DFT results

zinc-blende BN, gold interstitial defect by r²SCAN (remark: the guest may have taken a host atom's site; this charge state isn't settled; may be far off, from a poor partition) => QTAIM charge of the Au atom with the defect in the +3 charge state 0.83 e